Computed values

| Crystal | Space group | Theory | Computed direct gap Eg,dir [eV] |
|---|---|---|---|
| CsRbSe2 | Pmc21 | r2SCAN | 1.660 |